First-principles data

r²SCAN gives MnHo2Si2 in C2/m (remark: only rough, in a semimetal) a ratio of the second-greatest to the greatest of the three principal plasma energies of 0.69.

r²SCAN predicts that Y3Cu2Ga7 in Cmmm has a ratio of the second-greatest to the greatest of the three principal plasma energies of 0.93, a share of sunlight that a flat surface absorbs of 38 %, a transmittance of daylight through a film 10 nm thick of 25 %, a plasmonic quality −ε1/ε2 at 633 nm of 0.22, a reflectance at 633 nm of 58 % and a contrast of the reflectance between polarisations at 633 nm of 7 points.

r²SCAN predicts that HfGeS in P4/nmm has a ratio of the second-greatest to the greatest of the three principal plasma energies of 1, a share of sunlight that a flat surface absorbs of 53 %, a transmittance of daylight through a film 200 nm thick of 0.00 %, a plasmonic quality −ε1/ε2 at 555 nm of 0.00, a reflectance at 555 nm of 43 % and a contrast of the reflectance between polarisations at 555 nm of 2 points.

r2SCAN+rVV10 predicts that Cu2ZnGeTe3Se in Cm (remark: only rough, in a semimetal) has a ratio of the second-greatest to the greatest of the three principal plasma energies of 0.73.